According to r2SCAN+rVV10, Au incorporated on the Co sublattice (Au_{Co}) (9-fold site) in trigonal ZrCoZn [No. 157] (sublattice concentration 1/9) (remark: doubtful: the run may have ended in a false, metastable or unconverged electronic or spin state) has a spin polarization near the Fermi level of -9.12 %, a total spin magnetic moment of the cell of 3.436 μB and a max. atomic spin moment m_s of 0.927 μB. According to r2SCAN+D3(BJ)-ATM, a neutral missing vanadium atom (Va_{V}) (site 2 of 3) in orthorhombic V3Rh5 [No. 38] (32 atoms per supercell) has a spin polarization near the Fermi level of 7.34 % and a max. atomic spin moment m_s of 1.620 μB.